First-principles data

Compound & Case & Theory & Remark & Thermochemical threshold energy at 0 K [eV] \\
\hline
electron-induced loss of a singly charged iodine cation from gas-phase CF$_{2}$ICF$_{2}$I leaving neutral CF$_{2}$ICF$_{2}$ and 2 free electrons & parent molecule: tetrafluoro-1,2-diiodoethane & r²SCAN-D4//ωB97X-D3(BJ) & - & 12.39 \\
the gas-phase dissociative electron attachment e⁻ + GaMe(O2CH) → GaMe + O2CH⁻ & - & CCSD(T)//ωB97X-D3(BJ) & not checked against measurements & -0.31 \\
the gas-phase dissociative ionization e⁻ + Ga(SiCl3)Cl2 → GaCl2 + SiCl3⁺ + 2 e⁻ & - & r²SCAN-D4//ωB97X-D3(BJ) & not checked against measurements & 10.62 \\
gas-phase ion-pair formation e⁻ + Si(OH)(OtBu)3 → Si(OtBu)3⁺ + OH⁻ + e⁻ & - & B2GP-PLYP-D3(BJ)//ωB97X-D3(BJ) & not checked against measurements & 9.37 \\
electron-attachment-induced fragmentation of vapor-phase MoO$_{2}$I$_{2}$ into MoO$_{2}$I⁻ and neutral I & - & CCSD(T)//ωB97X-D3(BJ) & not checked against measurements; some of this molecule's thresholds have a large triples correction & 0.27 \\
gas-phase dissociative electron attachment e⁻ + PtMe3(OH) → PtMe3 + OH⁻ & - & CCSD(T)//ωB97X-D3(BJ) & not checked against measurements & 1.42 \\
electron-induced loss of a singly charged oxygen cation from gas-phase OsO$_{2}$Cl$_{2}$ leaving neutral OsOCl$_{2}$ and 2 free electrons & - & PBE0-D3(BJ)//ωB97X-D3(BJ) & not checked against measurements & 18.48 \\
the gas-phase dissociative ionization e⁻ + GaF3(NHMe2) → GaF3⁺ + HNMe2 + 2 e⁻ & - & PBE0-D3(BJ)//ωB97X-D3(BJ) & not checked against measurements & 15.46 \\
gas-phase dissociative ionization e⁻ + InCl3(NMe3) → InCl3⁺ + NMe3 + 2 e⁻ & - & r²SCAN-D4//ωB97X-D3(BJ) & not checked against measurements & 12.32 \\
electron-impact ion-pair formation from gas-phase InH(NH$_{3}$) giving In(NH$_{3}$)⁺ and H⁻ & - & CCSD(T)//ωB97X-D3(BJ) & not checked against measurements & 6.76 \\
gas-phase dissociative ionization e⁻ + InH2Ph → InHPh + H⁺ + 2 e⁻ & - & B2GP-PLYP-D3(BJ)//ωB97X-D3(BJ) & not checked against measurements & 16.54 \\
gas-phase dissociative electron attachment e⁻ + AlH(OiPr) → AlH + OiPr⁻ & - & PBE0-D3(BJ)//ωB97X-D3(BJ) & not checked against measurements & 1.83 \\